compound  space group  system  method  remark  indium-115 isotropic HFC constant [MHz]  ¹¹⁵In dipolar hyperfine coupling T (A∥ = A_iso + 2T) [MHz]
bixbyite In₂O₃  -  complex formed by Zn replacing In and Si replacing In (Zn_{In}–Si_{In}), charge +1, spin 1/2, on the In site with 6 O at a mean 2.19 Å and the In site with 6 O at a mean 2.19 Å, about C1 symmetry, nucleus: In with 5 O at 2.09 to 2.19 Å, 4.31 Å from the atom with the most spin  hybrid DFT (HSE06)  a lower, rearranged state exists; the isotropic part lacks core polarization  -17.5  0.31
InGaZnO₄  P2/m, no. 10  vanadium replacing Ga, Ga and Zn ordered in rows, charge 0, spin 1, about Cs symmetry, nucleus: In with 6 O at 2.15 to 2.21 Å, 3.63 Å from the atom with the most spin, mean of 2 alike  hybrid DFT (HSE06)  the isotropic part lacks core polarization  25.7  0.99